Calculated properties

| compound | system | theory | remark | log10 of the net turnover frequency in s⁻¹ at 150 °C, neglecting competing reactions | log10 of the net turnover frequency in s⁻¹ at 250 °C, neglecting competing reactions | log10 of the net turnover frequency in s⁻¹ at 350 °C, neglecting competing reactions |
|---|---|---|---|---|---|---|
| amorphous SiO2 with 4.1 OH per 100 Å² of surface | reaction O-H* + Ru(tmm)(CO)3 → O-Ru(CO)3(tmm·H)* (Ru(tmm)(CO)3 = tricarbonyl(trimethylenemethane)ruthenium) at a full inhibitor layer of butylphosphonic acid (bound by BuPO3H2 + OH* → PC4H10O3* + H2O; 3.4 per nm²), less one molecule per cell,, 1.45 nm² cell, gas at 10 Pa | transition-state theory on ωB97M-V//r2SCAN+rVV10 | not checked against measurements; one patch of a glass that a learned potential made; the product can fall back, so it assumes a further step that takes 1 s; the slab has a lower form; with estimated vibrations | -13.9 | -13.9 | -14.0 |